Q: What does r2SCAN give for a Hf atom (bonded to 6 O at 2.00 to 2.34 Å and 1 Cl at 2.62 Å; bonded to the added Cl; 2.9 Å into the orthorhombic Hf0.5Zr0.5O2 from the electrode's outer plane that the polarization points towards) at interstitial Cl (1.5 Å into the orthorhombic Hf0.5Zr0.5O2 from the electrode's outer plane that the polarization points towards) in a stack of orthorhombic Hf0.5Zr0.5O2 between TiN(111) electrodes with 5.6 more O per nm² (remark: one small model of the interface; the oxide has a head-to-head domain wall; includes a wider rearrangement of the stack; atoms move off their sites)?
A: The topological (Bader) charge of Hf in the ground state is 2.65 e and the screening charge (electrons gained) on the core-hole atom in bands within roughly 1 eV of E_F is 0.76.

Task: estimate the RPBE on rescaled r2SCAN geometries result for a free-standing 1.13 nm thick (101) film of Al3Ti (I4/mmm) (D022 structure, 13 atomic layers, both faces Al-terminated and cut 0.87 Å above the next Al layer) (remark: this method missed its lab check on elements' work functions).
Answer: work function Φ 3.98 eV

Q: What does ωB97M-V//ωB97X-D3(BJ) give for the reactant complex of the gas-phase ligand exchange Ru(dmpd)2 + AlCl3 → Ru(dmpd)Cl + Al(dmpd)Cl2 (singlet; dmpd: 2,4-dimethylpentadienyl) (remark: not checked against measurements)?
A: The H(298 K) − ΣH(free reactants, 298 K) is -95.2 kJ/mol.

Q: What does HSE06 on r2SCAN+rVV10 geometries give for Zn and Ge co-doped wurtzite GaN (16.7% and 16.7% of cation sites, respectively) (stress-free, one quasi-random Ga32Zn8Ge8N48 cell) (remark: this method missed its lab check)?
A: The computed VBM–CBM gap (counting any defect levels) is 2.2 eV.

Task: estimate the r2SCAN result for a Zn atom (bonded to 4 O; 1.91 Å from the defect) at an O vacancy with one H 3.6 Å away (charge -1; as H on metal; the missing O was bonded to 4 Zn; the metals nearest to the vacant site are Zn at 1.6 Å, In at 1.6 Å, Zn at 1.9 Å, Zn at 3.3 Å and Zn at 3.5 Å) in non-crystalline In–Ga–Zn oxide with [In]:[Ga]:[Zn] = 1:3:6 (remark: such values missed their lab check; a learned potential made the glass; metals trap two of the electrons, and in HSE06 such forms are almost never as stable as charge +1; the sign means little, as η is near 1).
Answer: QCC C_Q for Zn-67 -20.3 MHz and η_Q 0.95

Q: What does r2SCAN-D4/SMD//B3LYP-D4 give for the aqueous-phase scission of the Si-O linkage by HF with H3O⁺ in the Si(OSiH3)2(CH3)-OSiH3 cluster representing a low-κ organosilicate dielectric (3 further explicit waters, etchant at 1 mol/L, its parts already together, associative path) (remark: this method missed its lab check; in ωB97M-V/SMD it lies below a neighboring minimum, so is no barrier from that side)?
A: The Gibbs energy ΔG of transition state 2 (transfer of hydrogen) relative to the infinitely separated reactants at 25 °C is 75.3 kJ/mol and the ΔG(separated reactants → Si-O cleavage TS3) at 25 °C is 62.5 kJ/mol.

Task: estimate the r2SCAN+rVV10 result for the etch step (*N)2(*NH)SiCl + H2O(g) → (*N)2SiCl(OH)···*NH2 (H2O adding across the Si-N back bond (to *NH)) on β-Si3N4(0001) with 6.0 Cl and 6.0 NH per nm² (1.50 nm² cell).
Answer: difference in outward supercell dipole between the transition state and the starting surface (TS minus surface) 0.01 e Å

Task: estimate the r2SCAN on r2SCAN+rVV10 geometries result for a C atom (bonded to O and Co) of intact adsorbed CoCp(CO)2 on bare (-111) surface of monoclinic ZrO2 (coverage 0.75 per nm²).
Answer: Q_Bader of C (ground state) 0.80 e